Computed values

## tetragonal CuO (copper monoxide) in P4₂/mmc, (101) facet, 10.1 Å thick film
PBE+D3(BJ) results
remark: doubtful: it includes the strain energy of another functional's geometry
surface energy σ: 0.97 J/m2

## beta-Ga2O3 in C2/m, (100) surface, 6.0 Å film
SevenNet-l3i5 (machine-learned potential) results
surface energy σ: 0.40 J/m2

## monoclinic Bi2 Ni1 (001) surface in C2/m, 10.9 Å thick film
GGA-PBE results
surface energy σ: 0.24 J/m2

## monoclinic Co3 Pd2 (001) surface in C2/m, 12.3 Å thick film
MEAM (force field) results
surface energy σ: 2.19 J/m2

## epsilon-Cu₃Sn (100) surface in Pmmn, 8.5 Å thick film
WC results
surface energy σ: 1.35 J/m2

## InGaPAs in R3m, (11-20) surface, 6.2 Å film
MACE-MPA-0 (machine-learned potential) results
surface energy σ: 0.52 J/m2

## TaNbC2 in P-6m2, (11-20) surface, 7.4 Å film
SevenNet-0 (machine-learned potential) results
surface energy σ: 2.04 J/m2

## rhombohedral As1 Ga1 In1 Sb1 (11-20) surface in R3m, 6.6 Å thick film
GGA-PBE results
surface energy σ: 0.35 J/m2

## Al2PAs in R3m, (11-20) surface, 3.9 Å film
PBE+D3 results
remark: doubtful: it includes the strain energy of another functional's geometry
surface energy σ: 0.81 J/m2

## orthorhombic Ta1 W1 (100) surface in Cmmm, 4.8 Å thick film
MACE-MPA-0 (machine-learned potential) results
surface energy σ: 3.46 J/m2

## D022 TiAl3 in I4/mmm, (100) surface, 9.5 Å film
PET-OMat-S (machine-learned potential) results
surface energy σ: 1.71 J/m2

## wurtzite GaN in P63mc, (10-10) surface, 5.5 Å film
GGA-PBEsol results
surface energy σ: 1.62 J/m2

## orthorhombic Sc1 Si4 V1 (110) surface in F222, 4.1 Å thick film
GGA-PBE results
remark: doubtful: it includes the strain energy of another functional's geometry
surface energy σ: 1.23 J/m2

## monoclinic Al1 B4 Ir4 Zn1 (110) surface in C2/m, 5.7 Å thick film
GGA-PBEsol results
surface energy σ: 2.58 J/m2

## monoclinic Al1 Ga2 In2 P5 (010) surface in Cm, 7.9 Å thick film
GGA-PBEsol results
surface energy σ: 0.78 J/m2

## cubic Ge1 Pt1 Zr1 (110) surface in F-43m, 8.7 Å thick film
WC results
remark: doubtful: it includes the strain energy of another functional's geometry
surface energy σ: 2.20 J/m2

## WSiC2 in R3m, (11-20) surface, 4.6 Å film
rev-vdW-DF2 results
remark: doubtful: it includes the strain energy of another functional's geometry
surface energy σ: 2.31 J/m2

## rutile hafnium(IV) oxide (001) surface in P4₂/mnm, 11.2 Å thick film
GGA-PBEsol results
surface energy σ: 2.08 J/m2

## hexagonal MoP (molybdenum monophosphide) in P-6m2, (11-20) facet, 8.0 Å thick film
GGA-PBE results
remark: doubtful: it includes the strain energy of another functional's geometry
surface energy σ: 2.48 J/m2

## PdSi in P213, (001) surface, 9.8 Å film
WC results
remark: doubtful: it includes the strain energy of another functional's geometry
surface energy σ: 0.94 J/m2

## orthorhombic B2 Nb1 Ti1 (100) surface in Pmn2₁, 9.3 Å thick film
PET-MAD-S 1.6 (machine-learned potential) results
surface energy σ: 3.42 J/m2

## orthorhombic Fe5 Ni4 Pt1 (110) surface in Pmmm, 6.3 Å thick film
EAM (force field) results
surface energy σ: 1.77 J/m2

## tetragonal C1 N1 Nb1 Ti1 (110) surface in P4/mmm, 6.5 Å thick film
r²SCAN results
remark: doubtful: it includes the strain energy of another functional's geometry
surface energy σ: 1.36 J/m2

## rock-salt rubidium bromide (110) surface in Fm-3m, 14.5 Å thick film
r²SCAN results
remark: doubtful: it includes the strain energy of another functional's geometry
surface energy σ: 0.23 J/m2

## Ti2SiGe in C2/m, (010) surface, 5.5 Å film
r²SCAN results
remark: doubtful: it includes the strain energy of another functional's geometry
surface energy σ: 1.75 J/m2

## cubic CuTe (cupric telluride) in Fm-3m, (110) facet, 9.5 Å thick film
GGA-PBEsol results
surface energy σ: 0.63 J/m2

## orthorhombic Hf1 Si4 Ta1 (100) surface in Pmma, 3.6 Å thick film
PET-OMat-S (machine-learned potential) results
surface energy σ: 1.53 J/m2

## CdAs in Pbca, (010) surface, 11.7 Å film
PET-OMat-S (machine-learned potential) results
surface energy σ: 0.43 J/m2

## NaCl-type stannous selenide (001) surface, 12.0 Å thick film
GGA-PBEsol results
remark: doubtful: it includes the strain energy of another functional's geometry
surface energy σ: 0.23 J/m2

## orthorhombic As1 P1 Ta2 (010) surface in Imm2, 5.1 Å thick film
PET-OMAD-S (machine-learned potential) results
surface energy σ: 2.73 J/m2

## rock-salt lead monotelluride (001) surface in Fm-3m, 13.1 Å thick film
MACE-MPA-0 (machine-learned potential) results
surface energy σ: 0.14 J/m2

## zinc-blende CdS in F-43m, (110) surface, 16.7 Å film
Stillinger-Weber (force field) results
surface energy σ: 0.92 J/m2